alpha-quartz SiO2, complex of a substitutional phosphorus impurity at the silicon site and a substitutional fluorine impurity at the oxygen site (PSi–FO), charge -1, spin 1/2, about C1 symmetry, nucleus: O with 2 Si at 1.60 to 1.67 Å, 3.69 Å from the atom with the most spin by DFT-HSE06 (remark: this charge is never the stable one) -> PAW-sphere p spin population of the atom 0.021 electrons
(2×1) oxygen-covered Mo(110) surface (½ ML in threefold sites), reaction Hf(NMe2)4 → C8H23HfN4* + H* (by C-H scission, with the H going to the surface's O; Hf(NMe2)4 = tetrakis(dimethylamido)hafnium), lateral cell area: 1.12 nm² by RPBE//r2SCAN+rVV10 (remark: not checked against measurements; other bonds change too) -> ΔE_rxn (separated reactants → adsorbed products) 1.57 eV
anatase TiO2 co-doped with 1 Ta on Ti and 1 N on O sites per 16 formula units, most stable of the arrangements considered, mechanically free, symmetry Pm by HSE06 on r2SCAN+rVV10 geometries (remark: not checked against measurements) -> computed E_g 3.10 eV
HCl-covered InP(110) (2.0 HCl/nm², initially bare), removal of one surface atom as PCl3(g), lateral cell area of 1.47 nm² by RPBE//r2SCAN+rVV10 (remark: not checked against measurements; an upper bound) -> lowest-energy removal cost among the sites examined, any ligands taken off the surface 3.74 eV
zinc-blende InAs [F-43m], interstitial chlorine (Cl(i)) by DD-RSH-CAM -> nearest-neighbour Cl–As distance, charge state +1 2.46 Å
polar orthorhombic (Pca21) HfO2 with La on 6.25% of the cation sites and Ta on 6.25% of the cation sites, (001) film at 0% biaxial strain, one quasi-random Hf28La2Ta2O64 cell by DFT (LDA) (remark: not checked against measurements) -> mean static dielectric constant at fixed strain 22.9, out-of-plane static dielectric constant at fixed strain 22.8, average high-frequency dielectric constant ε_∞ 5.23, κ along the long axis a (static, fixed strain) 20.4, static relative permittivity ε_r along the b axis at constant strain 25.6, low-frequency dielectric constant along [001], the polar axis, at constant strain 22.8
gas-phase dissociative electron attachment e⁻ + nBuOH → CH2CH2OH + C2H5⁻, parent molecule: 1-butanol by B2GP-PLYP-D3(BJ)//ωB97X-D3(BJ) (remark: not checked against measurements) -> E_th (thermochemical, 0 K) 3.97 eV
protonolysis reaction MoOF4(g) + HI(g) → MoOF3I(g) + HF(g) by transition-state theory with Eckart tunneling on ωB97M-V//ωB97X-D3(BJ) (remark: this method missed its lab check on rates; part of the path wasn't followed, so the barrier may be higher) -> decadic logarithm of the fraction of reactive collisions in the infinite-pressure limit at 100 °C -12.2, decadic logarithm of the fraction of reactive collisions in the infinite-pressure limit at 200 °C -10.4, decadic logarithm of the fraction of reactive collisions in the infinite-pressure limit at 300 °C -9.2, decadic logarithm of the fraction of reactive collisions in the infinite-pressure limit at 400 °C -8.4
surface reaction Al(N(CH3)2)3(ads) → Al(N(CH3)2)2(ads) + N(CH3)2(ads) on RhAl(110) with mixed Al/Rh termination by harmonic transition-state theory on optB88-vdW//rev-vdW-DF2 (remark: the same calculation in rev-vdW-DF2 missed its lab check on barriers) -> log10 of the rate constant of the forward reaction in s⁻¹ at 200 °C 6.8, log10 of the rate constant of the forward reaction in s⁻¹ at 300 °C 7.9, log10 of the rate constant of the forward reaction in s⁻¹ at 400 °C 8.7, log10(k_rev/s⁻¹) at 300 °C, per site at unit coverages 9.0, log10 of the probability of reaction per surface impingement from the gas at 300 °C 0.0
AlH2(MeCp) adsorbed on Al/Sc-terminated Al3Sc(111) by detailed balance with unit sticking on RPBE//rev-vdW-DF2 (remark: the same calculation in rev-vdW-DF2 missed its lab check on binding energies; some starts fell apart, so it may be short-lived) -> log10 of the desorption rate constant in s⁻¹ at 200 °C 8.5, log10 of the desorption rate constant in s⁻¹ at 300 °C 10.2, log10 of the desorption rate constant in s⁻¹ at 400 °C 11.3
β-Si3N4, complex of a substitutional oxygen impurity at the nitrogen site and a substitutional germanium impurity at the silicon site (ON–GeSi), charge 0, spin 1/2, on the N site with 3 Si at a mean 1.73 Å, about Cs symmetry, nucleus: Ge with 3 N at 1.84 to 1.86 Å, part of the defect and with the most spin by r2SCAN on HSE06 geometries (remark: this charge is never the stable one) -> e²qQ/h of ⁷³Ge 8.18 MHz, Voronoi atomic spin population ρ 0.513 electrons
amorphous SiO_x (x = 1.5) in a supercell of composition Si44O66, one H2O molecule, at rest in the lowest-energy site of one cell, centered 2.61 Å from the nearest atom of the pristine glass, shortest contact H–O 1.98 Å by r2SCAN+rVV10 (remark: the glass is a bond-switching model) -> 7th highest guest harmonic frequency in the frozen-host approximation 210 1/cm, 8th highest guest harmonic frequency in the frozen-host approximation 120 1/cm, 9th highest guest harmonic frequency in the frozen-host approximation 110 1/cm
crystalline InGaZnO4 (R3m) at a substitutional Nb doping level of 1.4×10²¹/cm³ (Ga-site fraction 11.1%), Ga/Zn layer-ordered crystal, periodic neutral dopants on C_s sites, pristine r2SCAN cell, no SOC by LAK on r2SCAN geometries (remark: not checked against measurements; another form is close in energy, and other methods may prefer it) -> E_F relative to the CB edge 1.235 eV
amorphous In-Ga-Zn-O (In:Ga:Zn = 1:1:4), O atom (neighbours Ga at 1.91 Å (which has 4 O), Zn at 1.93 Å (4 O), Zn at 1.95 Å (4 O), Zn at 2.00 Å (3 O)), undefected host, quenched structure no. 1, broadening width 1 eV, energies corrected to reproduce the experimental peak in ZnO by r2SCAN with half a core hole (remark: such values missed their lab check; a learned potential made the glass) -> O K-edge absorption threshold (taken at a cross-section of 0.25 Mb) 532.84 eV, center of mass of the O K-edge XAS spectrum between 528 and 548 eV 539.15 eV, location of the 1st of 4 maxima in the O K-edge absorption cross-section 534.9 eV, O K-edge XAS peak position (peak 2 of 4) 536.6 eV, O K-edge XANES peak position (peak 3 of 4) 538.5 eV, 4th peak energy in O K-XANES (of 4 peaks) 545.0 eV
ZrHfO4 [Pc], complex of an oxygen self-interstitial and interstitial hydrogen (O(i)–H(i)), polar orthorhombic phase, Hf and Zr in alternate (001) planes, charge -1, on the O site with 2 Hf at 2.04 to 2.14 Å and 1 Zr at 2.17 Å, atom: O with 2 Hf at 2.05 to 2.07 Å, 1 Zr at 2.18 Å and 5 O at 2.35 to 2.65 Å, part of the defect by PBEsol ΔSCF on r2SCAN geometries (remark: such values missed their lab check) -> O 1s BE shift referenced to the mean over O sites in the pristine host -0.86 eV
amorphous InGaZnO4, In atom (bonded to 5 O; 3.02 Å from the defect) at interstitial H (charge -1; as a hydroxyl; nearest metals Ga at 2.2 Å, Ga at 2.5 Å, Ga at 2.7 Å, Zn at 2.8 Å and In at 3.0 Å) by DFT-r2SCAN (remark: such values missed their lab check, which had only other elements; a learned potential made the glass; metals trap two of the electrons, and in HSE06 such forms are almost never as stable as charge +1; includes a lasting rearrangement of the glass) -> ¹¹⁵In quadrupolar coupling constant C_Q 224 MHz, electric field gradient asymmetry parameter 0.85
unpassivated silicon (100) in the p(2×2) tilted-dimer structure, F atom (bonded to Si; one of 2 alike) of intact adsorbed SiF2, surface coverage 0.85 nm⁻² by HSE06 ΔSCF on r2SCAN+rVV10 geometries (remark: not checked against measurements) -> F 1s core-level shift (CLS) from the line of F bound to Si in gas-phase SiF2 -2.21 eV
monoclinic HfO2 (P21/c) alloyed with Mg and Ta at 6.25% and 12.5% of the metal sites, respectively, unstressed, disorder represented by a single Hf26Ta4Mg2O64 quasirandom cell by DFT (LDA) -> mean static dielectric constant at fixed strain 18.2, smallest eigenvalue of the static ε_r tensor at zero strain change 14.9, middle eigenvalue of the static dielectric tensor at fixed strain 18.8, largest principal low-frequency dielectric constant, clamped (fixed strain) 20.8
NbSi2 [P6_222], random distribution of interstitial oxygen, N_defects/N_sites = 12.2/100 by DFT-PBEsol -> typical O–O nearest-neighbor distance 3.30 Å, typical nearest-neighbor distance from O to Nb 2.11 Å, typical nearest-neighbor distance from O to Si 1.70 Å, typical Nb–Nb nearest-neighbor distance 3.21 Å, typical nearest-neighbor distance from Nb to Si 2.59 Å, typical Si–Si nearest-neighbor distance 2.51 Å
polar Pca2₁ Hf0.5Zr0.5O2 containing Gd on 6.25% of cation sites together with compensating O-site vacancies on 1.56% of O sites, Hf15Zr15Gd2O63 SQS (one configuration), (111) film strained biaxially by -3%, collective polarization reversal with role reversal of polar and spacer layers by DFT (LDA) (remark: the same calculation in r2SCAN+rVV10 missed its lab check; real films switch at far lower fields) -> intrinsic coercive field from the maximum slope of the switching path, forward 9.8 MV/cm, intrinsic E_c from the steepest slope of the path (backward) 7.1 MV/cm
hydrated C3H8NO2⁺ ion in solution, singlet, protonated at amine N and carboxyl O; ligand, in any protonation state: L-alaninate by ωB97M-V/SMD//B3LYP-D4 with 12 explicit outer waters -> mean total outer-water charge ⟨Q_IAO⟩ 0.23 e
H-terminated Si0.5Ge0.5(001)-(2×1) apart from the reaction site, pseudomorphically strained to Si (−2.0%), reaction Ge2H6(g) → GeH3* + GeH3* (dissociative adsorption; GeH3 goes to the Si atom and GeH3 to the Ge atom) at the two atoms of one dimer (bare Si and bare Ge), 2.36 nm² slab cell by r2SCAN+rVV10 (remark: this method missed its lab check on barriers; a lower path may exist; one random arrangement of the alloy) -> energy barrier measured from the adsorbed state 0.83 eV, apparent barrier referenced to separated reactants 0.21 eV, energetic span δE, max(E_j − E_i) with state j after state i 0.83 eV
a-In-Zn-O (cation ratio In:Zn = 1:2), O atom (bonded to 2 In and 2 Zn; 2.90 Å from the defect) at an O vacancy holding two H (charge 0; as two H on metals; the missing O was bonded to 4 In; nearest metals In at 2.3 Å, In at 2.6 Å, In at 2.6 Å, In at 2.8 Å and Zn at 3.0 Å) by LAK on r2SCAN geometries (remark: such values missed their lab check; a learned potential made the glass) -> ¹⁷O NMR quadrupolar coupling parameter C_Q -1.87 MHz
amorphous In-Ga-Zn-O (In:Ga:Zn = 2:2:1), O atom (bonded to 2 In and 1 Ga; 2.76 Å from the defect) at interstitial H (charge -1; as H on metal; nearest metals In at 1.9 Å, In at 2.0 Å, In at 2.8 Å, In at 3.1 Å and In at 3.4 Å) by DFT-r2SCAN (remark: not checked against measurements; a learned potential made the glass; usually not the lowest form at this charge; without the cell's charged background, about 0.2 eV higher per unit of positive charge; with the core hole its sign may differ) -> initial-state O 1s binding energy relative to the average for oxygen in the defect-free film -0.20 eV, initial-state oxygen 1s core-electron binding energy minus that of the same atom without the defect -0.16 eV